Compound	Space group	Case	Method	Remark	Result	experimental value
AlBN2	P3m1, trigonal	-1.5% biaxial strain parallel to (0001)	HSE06	-	calculated min. direct gap 6.588 eV	-
ordered InP0.5As0.5	P-4m2, tetragonal	-	PBEsol	doubtful: the gap is so narrow that the bands may be crossed or inverted	calculated energy gap 0.0 eV	-
ZrNbF6	Fm-3m, cubic	-	PBE+U	-	D(E) averaged from about 0.2 eV below to about 0.2 eV above EF 1.079 states/eV per atom	-
ordered Sn0.5Si0.5C	P3m1, trigonal	-	GLLB-SC	-	calculated min. direct gap 2.572 eV	-
Mg2ZnO3	C2/m, monoclinic	-	PBE	-	calculated min. direct gap 3.082 eV	-
B4PSb3	Amm2, orthorhombic	-	PET-OMat-S (machine-learned potential)	-	volume per atom 17 A^3/atom	-
GaN	-	sheet	PBEsol	without LO-TO splitting	maximum zone-center phonon frequency (no LO-TO splitting) 771 cm^-1	-
orthorhombic ruthenium diboride	-	-	PBEsol	without LO-TO splitting	maximum zone-center phonon frequency (no LO-TO splitting) 832 cm^-1	-
Mn6GeSi	P4/mmm	-	LDA	not the ground state	total magnetic moment per atom 1.2 μB/atom	-
Sr2TiZrO6	P4/mmm	-	HSE06	-	calculated min. direct gap 3.664 eV	-
VRu2TaO8	Cmm2, orthorhombic	constrained to the VNb2TaO8 lattice	r2SCAN	-	highest spin moment of any atom 1.136 μ_B	-
YGaSc2B2N6	C2, monoclinic	at a pressure of 2 GPa	PBE	-	mass per unit volume 3.952 g cm⁻³; mean nearest-neighbour (NN) spacing 1.709 Å; ⟨d⟩ from the B site to its 6 NNs 2.228 Å	-
Mg2SnSiO6	R3	-	r2SCAN	-	mh* (harmonic average over directions) 2.056 m₀	-
ordered Ta0.75Nb0.25C	Pm-3m, cubic	+2.4% biaxial strain parallel to (001)	PBE+SOC	-	calculated energy gap 0.0 eV	-
α-PbO2-type tin dioxide	Pbcn, orthorhombic	-	PBEsol	doubtful	ε∞ (isotropic average) 4.814; directionally averaged long-wavelength refractive index 2.194	SnO2 (rutile, P42/mnm): electronic permittivity = 3.92 (low temperature); SnO2 (tetragonal, P42/mnm): refractive index = 1.997 (293 K)
cubic CsPbF3	Pm-3m	+1.5% uniaxial strain along [001], other dimensions held	PBEsol	-	mean nearest-neighbour (NN) spacing 2.608 Å; distance from lead to the closest atom in its first coordination shell 2.402 Å; longest center-to-vertex distance in the Pb coordination polyhedron 2.438 Å	-